[r²SCAN+rVV10] Ru substituting for S in free-standing monolayer 2H-MoS2 (remark: not checked against measurements): formation energy when neutral (from hcp Ru and α-S) = 4.77 eV